Calculated properties

Ta9Cd2C9 (I4/mmm) by r²SCAN => calculated density 13.24 g/cm3, E_coh 7.65 eV/atom, total DOS at the Fermi energy 0.288 per eV per atom
ThCd3 (Pm-3m) by r²SCAN => heat of formation -0.10 eV/atom
PtGeS3 (Pmma) by HSE06+D3 => net magnetization 0.00 μB/atom
MgZnGe2As4 (I-4) by r2SCAN+rVV10 => maximum eigenvalue of the hole effective-mass tensor 0.42 m_e, splitting between the top two valence bands at the VBM 0.13 eV, minimum energy separation to the next conduction band for states near the CBM 0.54 eV, minimum splitting between the top two valence bands near the VBM 0.06 eV, abs(Ec↑ − Ec↓) 0.00 eV, abs(Ev↑ − Ev↓) 0.00 eV
chalcopyrite CuBSe2 (I-42d), temperature: 600, doping: 20 by r²SCAN => calculated band gap with SOC (negative for band overlap) 1.68 eV
BaH2SI2 (Pnma), window: 120 400 by r²SCAN => wavenumber of the most intense Raman band in the 120–400 cm⁻¹ region 218 cm-1, absolute Raman efficiency of the dominant line in the 120–400 cm⁻¹ window 306.6 10⁻⁹ per cm and steradian, total Raman dS/dΩ (non-LO modes, 120–400 cm⁻¹) 493.3 10⁻⁹ per cm and steradian, peak area of the strongest Raman mode in the 120–400 cm⁻¹ region normalized to the area of the entire spectrum 18 %, highest Γ-point phonon frequency without LO–TO splitting 2656 cm-1
BaNiCuP2 (I-4m2), wavelength: 633, thickness: 10 by PBEsol, for the best-conducting or the mean polarisation (remark: above a zero of ε1 at 1.69 eV that is too damped to count) => lowest plasmon energy (best-conducting or mean polarization) 12.41 eV
ZnAl (R-3m) by r²SCAN => solar absorption efficiency of a flat surface 11 %, plasmonic quality factor −ε1/ε2 at 633 nm 2.13, optical reflectivity at a wavelength of 633 nm 89 %, luminous transmittance in daylight (10 nm film) 9 %, ΔR between polarizations at 633 nm 3 points, second-highest principal plasma energy divided by the highest 0.86
Na3PSe2S2 (Fmm2) by r2SCAN+rVV10 => hydrostatic piezoelectric strain constant 8.8 pC/N, minimum principal strain per unit electric field along the polar axis -16.9 pC/N, maximum shear piezoelectric coefficient 61.2 pC/N, largest squared coupling factor of the thickness-shear mode 29.8 %
Th2Be3Ge (P-6m2) by r²SCAN => heat of formation -0.30 eV/atom
CuCl (I4/m) by HSE => calculated band-gap energy 3.67 eV [observed: CuCl (F-43m): band gap = 3.3 eV]
LiCa2CuSb4 (I-4m2) by r2SCAN+rVV10 => net magnetization 0.00 μB/atom